First-principles data

Crystal & Space group & Method & net magnetization [Bohr magnetons per atom] \\
\hline
C1 Cd1 Mo2 & P6$_3$/mmc, hexagonal & r2SCAN meta-GGA & 0.0 \\